Calculated properties

AgCo2NiF8, thin film exposing the (010) face, thickness ≈ 10 Å, indices referred to the ordered cell, Br substituted for the outermost F by DFT (PBEsol) => ⟨d_NN⟩ 2.043 Å, thickness excluding van der Waals radii 10.73 Å, distance from a substituted site to the nearest host atom in the film 2.400 Å
Co6BSi2 (P-62m, #189) by DFT (PBEsol) => net magnetization 0.47 μB per atom
Pb3Sn2S3Se2 (Cm) by hybrid DFT (HSE06) => calculated largest E_g near the Fermi energy 0.338 eV, calculated energy gap between occupied and unoccupied states 0.338 eV
Hf2SSe3 (Pmn21, #31), nanosheet, 3 layers thick by r2SCAN+D3(BJ) => m_e* 0.38 m_e